DFT results

We ran PBE on ordered K0.8Na0.2Cl (space group R-3m) (ε_biax = +1.2% in the (0001) plane) and found that its volume per atom is 30.8 A^3/atom.